Crystal; Symmetry; Functional; Pressure coefficient of the highest-frequency mode [cm-1/GPa]; −d ln ω_max/d ln V; Minimum mode Grüneisen parameter γ_min (ω ≥ 50 cm-1); B [GPa]
VSb3Se8; R-3m; r2SCAN+rVV10; 2.3; 0.23; -0.6; 26
Fe3Si2O8; P21/c; r2SCAN+U; 3.5; 0.42; -0.05; 125
Co3In2S2; R-3m; r2SCAN; 4.4; 0.95; 0.73; 87
TiAu2; I4/mmm; r2SCAN; 3.2; 2.32; 2.2; 161